## GaSb channel with a B$_2$O$_3$ dielectric
r²SCAN with hybrid band edges results
remark: a learned potential made the glass; this method failed its lab check
conduction-band offset ΔE$_c$ (barrier for electrons): 4.149 eV
valence-band offset ΔE$_v$ (barrier for holes): 5.718 eV

## TaO$_2$ (100) [P4$_2$/mnm]/GaN (11-20) [P6$_3$mc] stack
r²SCAN+rVV10 with HSE06 band edges results
remark: this method failed a lab check: a barrier's change between two metals on one substrate
Schottky barrier height for electrons: 0.32 eV
Schottky barrier height for holes: 2.88 eV

## film of ScF$_3$ (110) [Pm-3m] on ZnF$_2$ (100) [P4$_2$/mnm]
r²SCAN+rVV10 results
interface separation energy: 1.13 J m⁻²
shortest distance across the interface: 1.91 angstrom
interfacial dipole shift: 0.80 eV

## WIr$_3$ on a Ge (001) substrate
r2SCAN results
γ$_{int}$: 1.13 J m⁻²